First-principles data

CoNiGeSi(010) (Pmn21, orthorhombic) (5.3 Å thick) was studied in PET-OMat-S (machine-learned potential), where its surface energy equals 1.80 J/m2.